DFT results

Calculations on RbTlGe2Te3 (P213) with r2SCAN+rVV10 yield a ρ of 5.59 g/cc, a formation energy ΔE_cp relative to the most competing phases of 118 meV atom⁻¹ and a cohesive energy of 2.99 eV atom⁻¹.
With r2SCAN, we obtain for tetragonal CaZn3S4 (P-42_1m, tetragonal) a net magnetic moment μ of 0.00 μB per atom.
Calculations on orthorhombic GaHfN (Cccm, orthorhombic) with r2SCAN yield a ρ of 9.93 g/cc, a formation energy ΔE_cp relative to the most competing phases of 71 meV atom⁻¹, a cohesive energy of 5.87 eV atom⁻¹ and a DOS at the Fermi level of 0.26 per eV per atom.
Calculations on cubic LaCuO3 (Pm-3m, cubic) with r2SCAN+U yield a net magnetic moment μ of 0.00 μB per atom.
Calculations on rhombohedral CuCr4VOS7 (R3m, rhombohedral) with r2SCAN yield a net magnetic moment μ of 1.00 μB per atom.
With r2SCAN+U, we obtain for hexagonal BaSr2Cu3O6 (P6/mmm, hexagonal) a volume of 16.4 Å^3/atom.
With r2SCAN+rVV10, we obtain for monoclinic Y2SbO5 (P2_1/m, monoclinic) a ρ of 5.83 g/cc, a formation energy ΔE_cp relative to the most competing phases of 35 meV atom⁻¹ and a cohesive energy of 6.32 eV atom⁻¹.
Calculations on monoclinic YCu2O4 (C2/c, monoclinic) with HSE06 yield a calculated minimum direct band gap of 2.16 eV and a ρ of 6.13 g/cc.
Calculations on hexagonal silver aluminium oxide (P6/mmm, hexagonal) with r2SCAN yield a ρ of 4.43 g/cc and a cohesive energy of 5.04 eV atom⁻¹.
Calculations on rhombohedral Sb2SiTe4 (R-3m, rhombohedral) with HSE06 with spin-orbit coupling yield a decrease in the HSE06 bandgap on including SOC of 0.28 eV and a HSE06 gap w/o SOC of 0.28 eV.
Calculations on monoclinic Ca4HfAs4 (Cc, monoclinic) with r2SCAN yield a ρ of 4.42 g/cc, a formation energy ΔE_cp relative to the most competing phases of 86 meV atom⁻¹ and a cohesive energy of 4.19 eV atom⁻¹.
With r2SCAN+rVV10, we obtain for Mn3AgAsTe2 (Imm2) a bulk modulus B of 28 GPa.
Calculations on monoclinic Cd4GeTe6 (Cc, monoclinic) with HSE06+D3 yield an E_form of -0.33 eV atom⁻¹.
With r2SCAN+rVV10, we obtain for HoMnPS (P3m1) a volume of 21.6 Å^3/atom.
With r2SCAN, we obtain for V2W5Si8 (Cmme) (no spin) a ρ of 9.90 g/cc, a cohesive energy of 5.90 eV atom⁻¹ and a DOS at the Fermi level of 0.444 per eV per atom.
Calculations on rhombohedral Cs2Rb6AuTl6In5 (R-3, rhombohedral) with r2SCAN+rVV10 yield a ρ of 5.75 g/cc, a formation energy ΔE_cp relative to the most competing phases of 10 meV atom⁻¹ and a cohesive energy of 2.12 eV atom⁻¹.